Calculated properties

linear response in r²SCAN predicts that RuCaSi (space group P4/nmm) has an electron-phonon coupling strength of 0.20.

r2SCAN gives CdPd2Hf (space group Fm-3m) a calculated band gap Eg of 0.00 eV.

r2SCAN gives CuPd6Te (space group Fm-3m) an imaginary part of the interband dielectric function averaged over 800–2500 nm of 48.7, a mean absorption cross section per unit volume of a small sphere in water at wavelengths from 700 to 1350 nm of 4.4 μm² per μm³ and a mean absorption cross section per unit volume of a small sphere in water at wavelengths from 400 to 700 nm of 15.0 μm² per μm³.

r²SCAN+rVV10 gives ordered BeTe0.5Se0.5 (space group I-42d) a volume of 19.7 Å^3/atom.

r2SCAN gives MgLiBN2 (space group I-4m2) a volume of 12.6 Å^3/atom.

HSE06 gives ZnAg2SiSe3S (space group Cm) a calculated minimum direct band gap of 1.63 eV, a crystallographic density Dx of 5.10 g/cm3 and a signed distance to the hull of all other phases (positive above) of 47 meV per atom.

HSE06, of the electrons alone, at long wavelengths predicts that Mg3Se2S (space group Cc) has an optical birefringence of 0.001 and a refr. index of 2.024.

HSE06 gives Ge3Te4 (space group R3m) a calculated band gap Eg of 0.00 eV.

r²SCAN+U with independent particles and r²SCAN+U's gap predicts that Cu3(AsO4)2 (space group P-1) has a difference in optical absorption threshold between polarizations of 0.18 eV, a high-frequency dielectric constant ε∞ in the independent-particle approximation of 4.15 and an abs. coeff. (589 nm) of 0.00 per μm.

r2SCAN predicts that orthorhombic perovskite VCaO3 has a crystallographic density Dx of 4.33 g/cm3, a signed distance to the hull of all other phases (positive above) of -14 meV per atom, a crystal binding energy relative to isolated atoms of 6.08 eV per atom and a DOS at the Fermi level of 0.31 per eV per atom. Experiment gives it a density of 4.291 g/cm³ (perovskite type, X-ray cell volume).

derived from first-order quasi-harmonic phonons in HSE06 (with r²SCAN's k-mesh correction) predicts that Al2InN3 (space group Cmc2_1) has a thermal expansion mismatch (HSE06 mean αL at 300 K vs. 17 × 10⁻⁶/K) of 13.66 ppm/°C.

HSE06 gives RbNTeO3F4 (space group P-1) (remark: without LO-TO splitting) a highest-frequency Γ mode without LO–TO splitting of 1593 cm⁻¹.

strained cells' stresses (r²SCAN+rVV10) gives BiSb3S6 (space group P21/m) a longitudinal elastic modulus (AMSET input) of 57 GPa.

r2SCAN gives orthorhombic MgGeN2 (space group Pna21) a crystallographic density Dx of 4.41 g/cm3, a signed distance to the hull of all other phases (positive above) of -257 meV per atom and a crystal binding energy relative to isolated atoms of 4.51 eV per atom. In experiments on it, the density is 4.41 g/cm³ (X-ray density, X-ray powder diffraction).

r2SCAN gives the (100) surface of SrPo (space group Fm-3m) an ionization potential (IP) of 4.56 eV.

r2SCAN predicts that Sc2GeSe (space group Cmcm) has a volume of 19.7 Å^3/atom.